Formula; Symmetry; Case; Method; Result
hexagonal IrNb3Te6; P6_322; recoil-free γ-ray resonance absorption by iridium-193; r2SCAN; chemical isomer shift of Ir relative to iridium metal -1.56 mm/s
Hf2TcIr; Fm-3m; 193Ir Mössbauer spectrum; r2SCAN; "chemical isomer shift of Ir relative to iridium metal 1.20 mm/s; Ir quadrupole splitting 0.00 mm/s"
tetragonal SrIrGeSi2; I4mm; recoil-free γ-ray resonance absorption by iridium-193; r2SCAN; chemical isomer shift of Ir relative to iridium metal 0.64 mm/s
Ba2IrGa6; P-3m1; 193Ir Mössbauer spectrum; r2SCAN; chemical isomer shift of Ir relative to iridium metal 0.41 mm/s
hexagonal SrIr3Al2; P6/mmm; recoil-free γ-ray resonance absorption by iridium-193; r2SCAN; chemical isomer shift of Ir relative to iridium metal 0.31 mm/s
WRuRhIr; Pmmm; 193Ir Mössbauer spectrum; r2SCAN; chemical isomer shift of Ir relative to iridium metal 0.96 mm/s
monoclinic Rb2Sr2IrO6; C2/m; recoil-free γ-ray resonance absorption by iridium-193; r2SCAN; chemical isomer shift of Ir relative to iridium metal 0.69 mm/s
BaMgIrGa2; P4/mmm; 193Ir Mössbauer spectrum; r2SCAN; chemical isomer shift of Ir relative to iridium metal 0.37 mm/s
Na3Ag2IrO6; C2/m; 193Ir Mössbauer spectrum; r2SCAN; chemical isomer shift of Ir relative to iridium metal 0.74 mm/s
orthorhombic Nb6MoIr; Amm2; recoil-free γ-ray resonance absorption by iridium-193; r2SCAN; chemical isomer shift of Ir relative to iridium metal 1.50 mm/s
orthorhombic IrGe2; Pnnm; recoil-free γ-ray resonance absorption by iridium-193; r2SCAN; chemical isomer shift of Ir relative to iridium metal -0.18 mm/s
monoclinic IrTe5; C2/m; recoil-free γ-ray resonance absorption by iridium-193; r2SCAN+rVV10; chemical isomer shift of Ir relative to iridium metal -0.84 mm/s
hexagonal Hf3Ir2CuAl3; P-62m; recoil-free γ-ray resonance absorption by iridium-193; r2SCAN; chemical isomer shift of Ir relative to iridium metal 1.58 mm/s
monoclinic TiIrAu; C2/m; recoil-free γ-ray resonance absorption by iridium-193; r2SCAN; chemical isomer shift of Ir relative to iridium metal 0.84 mm/s
triclinic Y6IrBr10; P-1; recoil-free γ-ray resonance absorption by iridium-193; r2SCAN+rVV10; chemical isomer shift of Ir relative to iridium metal 3.52 mm/s
tetragonal La2Ni3IrGa4; P-4m2; recoil-free γ-ray resonance absorption by iridium-193; r2SCAN; chemical isomer shift of Ir relative to iridium metal 0.46 mm/s
Nb6IrGa; Pm-3; 193Ir Mössbauer spectrum; r2SCAN; "chemical isomer shift of Ir relative to iridium metal 1.75 mm/s; Ir quadrupole splitting 0.00 mm/s"
tetragonal ordered ScIr2Ga0.5Al0.5; P4/mmm; recoil-free γ-ray resonance absorption by iridium-193; r2SCAN; chemical isomer shift of Ir relative to iridium metal -0.29 mm/s
tetragonal Hf3RhIr2; P4/mmm; recoil-free γ-ray resonance absorption by iridium-193; r2SCAN; chemical isomer shift of Ir relative to iridium metal 1.45 mm/s
orthorhombic Ba2RhIrIn4; Amm2; recoil-free γ-ray resonance absorption by iridium-193; r2SCAN; chemical isomer shift of Ir relative to iridium metal 0.22 mm/s
trigonal LaGaIrO6; P-31c; recoil-free γ-ray resonance absorption by iridium-193; r2SCAN; chemical isomer shift of Ir relative to iridium metal 0.90 mm/s
monoclinic Rh2IrSn4; C2/m; recoil-free γ-ray resonance absorption by iridium-193; r2SCAN; chemical isomer shift of Ir relative to iridium metal -0.26 mm/s
orthorhombic YIrH5; Immm; recoil-free γ-ray resonance absorption by iridium-193; r2SCAN; chemical isomer shift of Ir relative to iridium metal 0.52 mm/s
monoclinic Ti3IrGa2; C2/c; recoil-free γ-ray resonance absorption by iridium-193; r2SCAN; chemical isomer shift of Ir relative to iridium metal 1.19 mm/s